DFT results

* tetragonal TmOBr (P4/nmm, No. 129): HSE06 (remark: 4f levels left out) theoretical band-gap energy 5.55 eV